Task: estimate the r²SCAN+U, with faces that a learned potential relaxed and DFT didn't result for iron oxyfluoride [Pnma].
Answer: energy of formation of a 5 nm nanocrystal based on surface slabs optimised with an ML potential instead of DFT -2.009 eV atom⁻¹

Q: What does r²SCAN+U, with faces that a learned potential relaxed and DFT didn't give for Ruddlesden-Popper Sr₃Fe₂O₆?
A: The energy of formation of a 5 nm nanocrystal based on surface slabs optimised with an ML potential instead of DFT is -2.434 eV atom⁻¹.

Task: estimate the r²SCAN, with faces that a learned potential relaxed and DFT didn't result for CsDyRh₄Ge₄ (cesium dysprosium rhodium germanide) [P4/mmm].
Answer: energy of formation of a 5 nm nanocrystal based on surface slabs optimised with an ML potential instead of DFT -0.545 eV atom⁻¹

Task: estimate the r²SCAN, with faces that a learned potential relaxed and DFT didn't result for germanium nitride [I-43d].
Answer: energy of formation of a 5 nm nanocrystal based on surface slabs optimised with an ML potential instead of DFT 0.100 eV atom⁻¹